Computed values

TiV3Mo2C3 in P3m1
functional: optPBE-vdW
formation energy: -0.44 eV/atom

Sr2PCl in R-3m, rhombohedral
functional: PBEsol
formation energy: -1.70 eV/atom

Zr2N2S in I4/mmm, tetragonal
functional: WC
formation energy: -1.77 eV/atom

MgCdZnSe2S in P1, triclinic
functional: SevenNet-l3i5 (machine-learned potential)
formation energy: -0.89 eV/atom